Computed values

KCe₂InBr₈ (P2/m, #10) | r2SCAN+U | electron effective mass along the b axis: 14 m_0
Tl₂SrPuSe₄ (P2/m, #10) | r2SCAN+rVV10 | electron effective mass at 2° from [101̄]: 6.2 m_0 | electron effective mass along the b axis: 38 m_0 | electron effective mass at 5° from [101]: 39 m_0
CsAuI2Br (I4/mmm) | r2SCAN+rVV10 | electron effective mass in the ab plane: 0.13 m_0
Tl₂TeF (C2/m, #12) | r2SCAN+rVV10 | electron effective mass along the b axis: 0.50 m_0 | electron effective mass at 32° from c*: 0.51 m_0 | electron effective mass at 13° from [101̄]: 0.70 m_0